Within r²SCAN+rVV10, tetragonal (P4mm) PbZr₀.₅Ti₀.₅O₃(001) sandwiched between MoO₂-terminated SrMoO₃(001) electrodes under short-circuit conditions (17 cation planes thick, ending in PbO, ordered alloy, cubic perovskite SrMoO3 strained to fit the film, abrupt single-domain model, planes counted from the interface that the polarization points away from) (remark: not checked against measurements) is found to have an average Bader charge of the cations in cation plane 13 of 1.40 e, an average Bader charge of the cations in cation plane 14 of 2.45 e, an average Bader charge of the cations in cation plane 15 of 1.39 e, an average Bader charge of the cations in cation plane 16 of 2.43 e and an average Bader charge of the cations in cation plane 17 of 1.37 e.